Calculated properties

* HfTaS2TeSe, sheet: GGA-PBE (remark: doubtful) density of states within about 0.4 eV of the Fermi energy 0.393 states/eV per atom